Computed values

DFT-r2SCAN predicts that ScNiBC (P4/nmm) has a shear modulus G of 107 GPa and a Young's modulus E of 270 GPa.
Boltzmann equation in r2SCAN gives Fe2SnS4 (iron tin sulfide) (Pnma) a proportion of κ_L due to wave-like phonon tunnelling at 300 K (Boltzmann equation, r2SCAN) of 26.74 % and a mean ratio of phonon line width to phonon frequency at 300 K (DFT-BTE, r2SCAN) of 5.46 %.
r2SCAN+rVV10 predicts that Ag3CuCl4 (silver copper chloride) (Pmn2_1) has a ρ of 4.89 g/cc, a formation energy with respect to competing phases of 58 meV atom⁻¹ and a cohesive energy E_c of 2.97 eV/atom.
DFT-r2SCAN gives AgZn2InTe4 (silver zinc indium telluride) (I-4) (temperature: 300) a largest principal value of the r2SCAN BTE lattice thermal conductivity tensor at 300 K of 3.84 W/m·K, a directionally averaged lattice thermal conductivity κ_l at 300 K for a monoisotopic composition (Peierls–Boltzmann equation, r2SCAN) of 3.84 W/m·K, a 4ph scattering rate Γ_4ph normalised by the total rate for heat-carrying modes at 300 K (BTE with r2SCAN force constants) of 21.4 %, a thermal-conductivity-weighted median phonon mean free path at 300 K from r2SCAN BTE calculations of 140.9 nm, a lattice contribution to the thermal conductivity along a at 300 K (Boltzmann transport, r2SCAN functional) of 3.84 W/m·K and a κ_lat,b (300 K, BTE, r2SCAN) of 3.84 W/m·K.
Boltzmann equation in the hybrid HSE06 predicts that Cu2GeTe2Se (Imm2) (remark: without scattering by electrons; metallic, and in good metals electrons carry most of the heat; the lattice part leaves out scattering by electrons, so may be too high) has an anisotropy factor κ_lat(max)/κ_lat(min) at T = 300 K from the BTE with the HSE06 hybrid functional of 1.11, a min. principal κ_L (300 K, BTE, HSE06) of 5.15 W/m·K and a direction-averaged lattice thermal conductivity κ_lat at 300 K from the HSE06 phonon BTE of 5.48 W/m·K.
an independent-particle absorption spectrum (r2SCAN+D4, shifted to HSE06's gap) predicts that orthorhombic silicon diarsenide (Pbam) has a calculated offset of the absorption edge above E_g of 0.31 eV, a 589 nm birefringence of 0.210 and a refractive index at 589 nm of 3.75.
DFT-HSE06 predicts that CaTiGeO5 (C2/c) has a calculated minimum direct band gap of 4.53 eV.
AMSET (on r2SCAN+U's bands) gives BaNiO2 (barium nickel oxide) (Cmcm) a photodiode electron mobility μ_n of 2.8 cm² V⁻¹ s⁻¹ and a hole mobility in the photodiode of 2.0 cm² V⁻¹ s⁻¹.
r2SCAN+rVV10 gives ZrSnO3 (zirconium tin oxide) (R-3) a ρ of 4.97 g/cc, a formation energy with respect to competing phases of 165 meV atom⁻¹ and a cohesive energy E_c of 6.30 eV/atom.
DFT-r2SCAN gives PbCu2SiS4 (P3_221) a magnetic moment per atom of 0.00 μB per atom.
DFT-r2SCAN gives TaV2C (tantalum vanadium carbide) (C2/m) an average volume per atom of 12.7 Å^3/atom.
r2SCAN, from the optical spectrum gives the Pd-Al compound Pd2Al13 (P-1) a plasma frequency ω_p of the free electrons of 6.65 eV.
r2SCAN+rVV10 predicts that a (081)-oriented surface of Cs2Rb2O (cesium rubidium oxide) (Pbam) has a surface energy per unit area of 0.13 J/m^2.
DFT-PBEsol predicts that the Sc-In compound Sc2In3 (P4/m) has a ρ of 6.59 g/cc, a formation energy with respect to competing phases of 13 meV atom⁻¹ and a DOS at E_F of 0.76 per eV per atom.
DFT-r2SCAN predicts that Sc2GeTe4 (C2/m) has an electron DOS mass of 0.91 m0, a valence-band DOS effective mass of 0.90 m0, a minimum energy separation to the next conduction band for states near the CBM of 0.42 eV, an electron effective mass in the lightest direction of 0.26 m0, an effective electron mass m_n* in the direction of largest mass of 0.57 m0 and an energy separation between the CBM and the opposite-spin conduction band edge of 0.00 eV.
DFT-r2SCAN predicts that the Mn-Fe-Ga compound MnFeGa (Pnma) has an average volume per atom of 13.2 Å^3/atom.
r2SCAN, from the optical spectrum gives NbVInC (niobium vanadium indium carbide) (P-3m1) a plasma frequency ω_p of the free electrons of 3.12 eV.
DFT-r2SCAN predicts that GaAlO3 (Pna21) has a ρ of 5.00 g/cc, a formation energy with respect to competing phases of 27 meV atom⁻¹ and a cohesive energy E_c of 5.66 eV/atom.
a thermal average over PBEsol's bands (fitted to HSE06's, with spin-orbit coupling) predicts that Ag4HfTe4 (silver hafnium telluride) (I-42m) has a HSE06 hole conductivity mass m*_cond of 0.813 m0.
DFT-r2SCAN predicts that the Cu2BeSiTe4 (102) surface (I-4) (remark: may be polar) has a surface energy per unit area of 0.47 J/m^2.
phonons alone in PBEsol, with the spins held in order, at 300 K gives the Mn-Co compound MnCo7 (Fm-3m) a phonon-limited electron MFP at 300 K of 3.9 nm and a resistivity due to electron-phonon scattering at 300 K of 22.88 uOhm cm.
TASK predicts that TbSF (P4/nmm) (remark: 4f levels left out) has a calculated offset of the lowest direct gap above the band gap from the TASK meta-GGA of 0.00 eV.
DFT-r2SCAN gives magnesium orthotellurate (R-3) an electronic part of the relative permittivity at the r²SCAN level of 3.11.
DFT-r2SCAN gives the ordered HgGe0.5Si0.5P2 (101) surface (I-4) (remark: may be polar) a surface energy per unit area of 0.71 J/m^2.